Computed values

atomic H coadsorbed with a pre-existing Cl adlayer (8.9 atoms nm⁻²) on Si-terminated Mo3Si(110), lateral cell area: 1.35 nm² | optB88-vdW//rev-vdW-DF2 (remark: the same calculation in rev-vdW-DF2 missed its lab check on clean surfaces) | formation energy (against H2(g)) -0.14 eV | change in adsorption energy from the clean surface (positive if weaker) -0.12 eV
Ru(tmm) adsorbed on Al/Ru-terminated RuAl(110), tmm: trimethylenemethane | rev-vdW-DF2 (remark: this method missed its lab check) | formation energy (against Ru(s), CH4(g) and H2(g)) 3.88 eV
Al(iPr-amd)Cl adsorbed on Al-terminated NiAl(100), iPr-amd: N,N'-diisopropylacetamidinate | rev-vdW-DF2 (remark: this method missed its lab check) | formation energy (against Al(s), CH4(g), NH3(g), HCl(g) and H2(g)) 2.01 eV
HCOO on Cp-precovered Rh(211) (1.7 Cp/nm²), lateral cell area: 1.78 nm² | optB88-vdW//rev-vdW-DF2 (remark: the same calculation in rev-vdW-DF2 missed its lab check on clean surfaces; the search may have missed a lower arrangement of the layer) | formation energy (against H2O(g), CH4(g) and H2(g)) 0.49 eV
V_Si near the interface of SiO2 on strain-relaxed Si0.25Ge0.75(001), 8.0 Å from interface 1 on the Si0.25Ge0.75 side, 3×Ge + 1×Si neighbours, εF at the Si0.25Ge0.75 VBM, vs. Si | HISS (remark: one site in one model; includes a wider rearrangement of the stack; not checked against measurements) | formation energy (charge -4) 7.37 eV
interstitial O2 in amorphous In-Ga-O (In:Ga = 1:5), at a void-edge site hosting molecular O2 (S = 1) at q = 0, neither O coordinated to a metal, EF = EC, O2 gas reference | r2SCAN (remark: a learned potential made the glass; not checked against measurements, and a related check on crystals missed; without dispersion; one site in one model) | formation energy (charge -1) -0.36 eV | formation energy (charge -2) -0.87 eV
Na interstitial near the amorphous Al2O3/amorphous InGaZn4O7 interface, 1.4 Å into the amorphous Al2O3 from interface 1, bonded to 6 O at charge +1, Fermi level at the VBM of amorphous InGaZn4O7, against bcc Na | HSE06 (remark: one site in one model; a hybrid's energy for a metal is a doubtful reference; not checked against measurements) | formation energy (charge +1) -3.27 eV
O_i in a-Ga-Zn-O (Ga:Zn = 1:1), site-averaged, EF at the CBM, relative to ½O2 | DD-PBE0 (remark: a learned potential made the glass; not checked against measurements, and a related check on crystals missed) | formation energy (charge 0) 0.99 eV | formation energy (charge -2) -2.93 eV